First-principles data

With HSE06, we obtain for RbGaAsH [P63mc] a calculated bandgap energy of 1.85 eV.
Calculations on Sn4Cd2S3Te3 [P3m1] (on the lattice of Sn4Ge2S3Te3) with LDA yield a density of states within about 0.4 eV of the Fermi energy of 0.185 states/eV per atom.
With r²SCAN, we obtain for VMn2GaO6 [R3] (-0.8% biaxial strain in the (0001) plane) an out-of-plane strain normal to (0001) of 0.710 %.
Calculations on CdGeI4 [C2/m] (at 2 GPa) with rev-vdW-DF2 yield an average volume per atom of 33.0 Å^3/atom.
With GGA-PBEsol, we obtain for La3ScAl5Ga6 [F222] a density of states within about 0.4 eV of the Fermi energy of 0.473 states/eV per atom.
With HSE06, we obtain for chalcopyrite copper indium ditelluride (-2.25% uniaxial strain along [001]) a unit cell dimension a of 6.299 Å, a c lattice constant of 12.25 Å, a calculated density of 5.925 g cm⁻³, a mean nearest-neighbour distance of 2.656 Å, a minimum first-shell distance around In of 2.808 Å and a maximum first-shell In–neighbour separation r_max of 2.808 Å. As measured, unstrained CuInTe2 (chalcopyrite, I-42d) has a density of 6.1 g/cm³. As measured, unstrained CuInTe2 (tetragonal, I-42d) has a = 6.179, c = 12.36 Å.
Calculations on Li3MgO [Pm-3m] with HSE06 yield an E_form of -0.74 eV per atom.
Calculations on BaPb5 [P6/mmm] with MACE-MPA-0 (machine-learned potential) yield an elastic stiffness c44 of 12.00 GPa, a Poisson's ratio from the Hill-averaged bulk and shear moduli of 0.326, a polycrystalline longitudinal elastic wave velocity vl of 2.144 km/s, a speed of sound (shear waves, polycrystal) of 1.088 km/s and a Debye temperature from elastic wave velocities of 112.2 K.